formula	space group	case	method	remark	result
zirconium tritelluride	-	neutral zirconium vacancy defect (Vac_Zr) in a sheet, calculated in a cell of 32 atoms	r2SCAN meta-GGA	doubtful	work function 5.07 eV
Hf3GaN2 (hafnium gallium nitride)	P6_3/mmc	substitutional sulfur impurity at the nitrogen site (S_N), substituted fraction x = 1/16	r2SCAN meta-GGA	-	electronic density of states near the Fermi level (within about 0.4 eV) 0.311 states/eV per atom